Calculated properties

AgInSe2 (AISe) (space group P3m1), P dopant on a Se site (next to 3 Ag and 1 In), 1 out of 18 by DFT (r2SCAN) -> electronic DOS in a window of about ±0.4 eV centered on the Fermi energy 0.179 states/eV per atom
Nb6RuAu (space group Pm-3), Ag dopant on a Ru site, 1 out of 4 by HISS -> electronic DOS in a window of about ±0.4 eV centered on the Fermi energy 0.689 states/eV per atom
alpha-dicobalt silicide, Cu dopant on a Si site, 1 out of 8 by SOGGA -> electronic DOS in a window of about ±0.4 eV centered on the Fermi energy 1.097 states/eV per atom, spin polarization near the Fermi level -23.57 %, net spin magnetization integrated over the cell 8.716 Bohr magnetons, largest local spin magnetic moment μ_spin 0.843 Bohr magnetons
TiMo4 (space group R-3m) by hybrid DFT (HSE06) -> electronic DOS in a window of about ±0.4 eV centered on the Fermi energy 0.452 states/eV per atom
TiTaNb2N4 (space group P4mm) by DFT (LDA) -> electronic DOS in a window of about ±0.4 eV centered on the Fermi energy 0.437 states/eV per atom
ZrGe (space group Pnma), Sb substituting for Ge, 1 in 16 by hybrid DFT (HSE06) -> electronic DOS in a window of about ±0.4 eV centered on the Fermi energy 0.252 states/eV per atom
Sr5Ge3 (space group I4/mcm) by hybrid DFT (HSE06) (remark: doubtful: the average over energy may be far from the value at the Fermi level itself, and can even change the other way) -> electronic DOS in a window of about ±0.4 eV centered on the Fermi energy 0.367 states/eV per atom
Sc5HfCu4 (space group P4/mmm), Ta dopant on a Hf site, 1 out of 4 by DFT (r2SCAN) -> electronic DOS in a window of about ±0.4 eV centered on the Fermi energy 0.819 states/eV per atom
La2Ir3PdAl4 (space group P-4m2), neutral interstitial Al, periodic cell with 40 atoms by DFT (LDA) -> electronic DOS in a window of about ±0.4 eV centered on the Fermi energy 0.624 states/eV per atom
Mg3Y4Ga (space group P4/mmm) by optB88-vdW -> electronic DOS in a window of about ±0.4 eV centered on the Fermi energy 0.909 states/eV per atom
FeSi2 (iron disilicide) (space group P4/mmm), Co dopant on a Fe site, Co doping level: 25% by DFT (LDA) -> electronic DOS in a window of about ±0.4 eV centered on the Fermi energy 0.442 states/eV per atom, spin polarization near the Fermi level 4.79 %, net spin magnetization integrated over the cell 0.766 Bohr magnetons, largest local spin magnetic moment μ_spin 0.325 Bohr magnetons
Rh6In3B2Sn2 (space group P-62m), neutral Rh-site vacancy, periodic cell with 26 atoms by DFT (r2SCAN) -> electronic DOS in a window of about ±0.4 eV centered on the Fermi energy 0.345 states/eV per atom
BaFeNiP2 (space group C2) by hybrid DFT (HSE06) -> electronic DOS in a window of about ±0.4 eV centered on the Fermi energy 0.320 states/eV per atom, spin polarization near the Fermi level -0.94 %, largest local spin magnetic moment μ_spin 3.002 Bohr magnetons
ScZrRuIr (space group F-43m), W dopant on a Sc site, 1 out of 8 by DFT (r2SCAN) -> electronic DOS in a window of about ±0.4 eV centered on the Fermi energy 0.585 states/eV per atom
WMo4N5 (space group P-6m2), neutral N-site vacancy (site 2 of 3), periodic cell with 40 atoms by DFT-PBEsol -> electronic DOS in a window of about ±0.4 eV centered on the Fermi energy 0.505 states/eV per atom
AgInSn (space group P2/m), neutral In vacancy, 24-atom cell by hybrid DFT (HSE06) -> electronic DOS in a window of about ±0.4 eV centered on the Fermi energy 0.345 states/eV per atom